GGA-PBEsol predicts that ordered Ge$_{0.5}$Si$_{0.5}$O$_{2}$ in #4 has a cell length a of 4.994 Å, a b lattice parameter of 5.033 Å and a unit-cell edge length c of 7.034 Å.
GGA-PBE predicts that a slab cut parallel to the (001) plane of AgLi (≈9-Å-thick layer) has a cell length a of 4.732 Å, a b lattice parameter of 4.732 Å, a ⟨d$_{NN}$⟩ of 2.777 Å and a z$_{max}$ − z$_{min}$ of the atomic positions of 7.713 Å.
GGA-PBEsol predicts that Bi$_{2}$O$_{2}$Se in #69 has a cell length a of 5.474 Å, a b lattice parameter of 5.481 Å, a unit-cell edge length c of 12.16 Å, a density of 9.632 g cm⁻³, a ⟨d$_{NN}$⟩ of 2.503 Å and a Bi–neighbour distance averaged over the 4 closest atoms of 2.313 Å.
r²SCAN gives substitutional cesium (Cs$_{\mathrm{Ac}}$) in Ac in #225 (6.25% Cs substitution) a cell length a of 5.742 Å, a mean dopant–neighbour distance over the 12 closest atoms of 4.208 Å and a change in cell volume per atom of 2.563 %.
r²SCAN predicts that TaSi2 in P3212 has a cell length a of 4.780 Å and a unit-cell edge length c of 6.555 Å.
r²SCAN gives a hafnium-on-molybdenum substitution (Hf$_{\mathrm{Mo}}$) (site 1 of 2) in ordered Ta$_{0.5}$Nb$_{0.5}$MoP$_{2}$ in #38 (sublattice concentration 1/6) a cell length a of 3.304 Å, a b lattice parameter of 6.523 Å, a unit-cell edge length c of 11.45 Å, a mean dopant–neighbour distance over the 6 closest atoms of 2.555 Å and a change in cell volume per atom of 1.819 %.
r²SCAN predicts that ordered TaWGe$_{0.5}$Si$_{3.5}$ in #8 has a cell length a of 7.998 Å, a b lattice parameter of 4.613 Å and a unit-cell edge length c of 9.195 Å.
r²SCAN gives Cd$_{2}$Hg$_{3}$S$_{3}$Te$_{3}$Zn in #8 a cell length a of 7.568 Å, a b lattice parameter of 13.13 Å and a unit-cell edge length c of 7.511 Å.